Neutral interstitial C in AuPtMg2Ba (I4mm, #107) (25-atom cell) was studied in PBEsol, where its D(E) averaged from about 0.4 eV below to about 0.4 eV above E_F equals 0.412 states/eV per atom.
A Mn-for-Co substitution (site 2 of 9) in Co9Ir5 (P3m1, #156) (3.7% Mn) was studied in PBEsol (remark: doubtful), where its D(E) averaged from about 0.4 eV below to about 0.4 eV above E_F equals 1.173 states/eV per atom, its spin polarization around the Fermi energy equals -11.82 %, its cell spin magnetic moment equals 35.58 Bohr magnetons and its max. atomic spin moment m_s equals 2.253 Bohr magnetons.
Au substituting for Pd in LaRhPdGa2 (I-4m2) (1 in 5) was studied in HSEsol, where its D(E) averaged from about 0.4 eV below to about 0.4 eV above E_F equals 0.450 states/eV per atom.
Within WC, BiPt8 (C2/m, #12) is found to have a D(E) averaged from about 0.4 eV below to about 0.4 eV above E_F of 1.061 states/eV per atom.
Within HSEsol, a neutral vacant Ta site (next to 2 Mo and 6 W) in MoW5Ta6 (Immm, #71) (24-atom cell) is found to have a D(E) averaged from about 0.4 eV below to about 0.4 eV above E_F of 0.694 states/eV per atom.
Within r2SCAN, a neutral vacant Co site (site 2 of 3) in AlCo6Ge (P4/mmm, #123) (32-atom cell) is found to have a D(E) averaged from about 0.4 eV below to about 0.4 eV above E_F of 0.675 states/eV per atom, a spin polarization around the Fermi energy of -45.86 % and a max. atomic spin moment m_s of 2.072 Bohr magnetons.
Within HSE12s, Zn2Au10Sr (P-1, #2) is found to have a D(E) averaged from about 0.4 eV below to about 0.4 eV above E_F of 0.247 states/eV per atom.
Within HSE06, Al3NiPt2Hf3 (P31m, #157) is found to have a D(E) averaged from about 0.4 eV below to about 0.4 eV above E_F of 0.238 states/eV per atom.
Within HSE06, Ba2ScSnO6 (Fm-3m) is found to have a D(E) averaged from about 0.4 eV below to about 0.4 eV above E_F of 0.595 states/eV per atom.
MnLaSiN (P4/nmm, #129) was studied in r2SCAN, where its D(E) averaged from about 0.4 eV below to about 0.4 eV above E_F equals 0.552 states/eV per atom, its spin polarization around the Fermi energy equals -31.65 % and its max. atomic spin moment m_s equals 2.446 Bohr magnetons.
Within HISS, Ga4Zn3Sr2Si (P-4m2, #115) is found to have a D(E) averaged from about 0.4 eV below to about 0.4 eV above E_F of 0.267 states/eV per atom.
FeMn3Hf2 (P6_3/mmc, #194) was studied in PBEsol, where its D(E) averaged from about 0.4 eV below to about 0.4 eV above E_F equals 1.147 states/eV per atom, its spin polarization around the Fermi energy equals 4.41 %, its Voigt–Reuss–Hill shear modulus equals 66.22 GPa, its Young's modulus E in the Hill approximation equals 176.5 GPa, its C11 equals 224.0 GPa and its C12 equals 111.2 GPa.
Within r2SCAN+SOC, a neutral Se vacancy in TaMoS3Se (P-3m1) (36-atom cell) is found to have a D(E) averaged from about 0.4 eV below to about 0.4 eV above E_F of 0.269 states/eV per atom.
Al2Co2Ge (P-3m1, #164) was studied in LDA, where its D(E) averaged from about 0.4 eV below to about 0.4 eV above E_F equals 0.615 states/eV per atom.
Within r2SCAN+rVV10, neutral interstitial C in Cr2Mo (P6_3/mmc, #194) (36-atom cell) is found to have a D(E) averaged from about 0.4 eV below to about 0.4 eV above E_F of 1.098 states/eV per atom.
Within PBEsol, Ni5RhTi6 (C2/m, #12) is found to have a D(E) averaged from about 0.4 eV below to about 0.4 eV above E_F of 1.143 states/eV per atom.